- BeZnSe2 (space group I-42d, tetragonal), (110) surface plane, 5.8 Å film: HSE06@PBE ionization potential (IP) 6.58 eV
- wurtzite SiGe (space group P63mc), (11-20) surface, 7.8 Å film, hydrogen-capped: HSE06@PBE ionization potential (IP) 5.10 eV
- SnGeSeTe (space group Pm, monoclinic), 2D form, 1 layer: r2SCAN+rVV10 (remark: doubtful) ionization potential (IP) 4.84 eV
- PbSe (space group Cmcm), sheet, 1 layer: optB88-vdW ionization potential (IP) 4.73 eV